First-principles data

bare Ta(110) surface, surface Ta atom (bonded to 10 Ta, and to Hf of the adsorbate; 0.1 Å below the adsorbate-free surface's top heavy atom) beside the adsorbed product of the step Hf(NMe2)4 → Hf(NMe2)3* + NMe2*, areal coverage of 0.81 per square nanometer | RPBE ΔSCF on r²SCAN+rVV10 geometries (remark: its lab check passed, but had no case like this; the product may have lower forms) | core-level Ta 4f7/2 binding energy (from the Fermi level, calibrated to one measured line): 21.69 eV | core-level Ta 4f7/2 binding-energy shift (relative to the substrate's own line): 0.13 eV